With PBE, we obtain for HfN3Zr2 (space group Cmmm) (remark: doubtful: it includes the strain energy of another functional's geometry) an energy difference ΔE with respect to the Cmcm ordered configuration of 2.912 meV atom⁻¹.